DFT results

| Compound | Space group | Case | Functional | Remark | Energy relative to the FM-initialized state [meV per Mn atom] |
|---|---|---|---|---|---|
| MnPtAs | F-43m | no spin | MS2 | - | 1875 |
| MnPd2Sb (manganese palladium antimonide) | P4/mmm | AFM, alternating (001) planes | PW91 | doubtful: it includes the strain energy of another functional's geometry | -157.4 |
| manganese gallium nitride (Mn3GaN) | Pm-3m | treated as non-magnetic | PBEsol | doubtful: it includes the strain energy of another functional's geometry | 101.9 |
| Mn2SeTe | R3m | spins alternating (10-10) planes | LDA | doubtful: it includes the strain energy of another functional's geometry | -332.9 |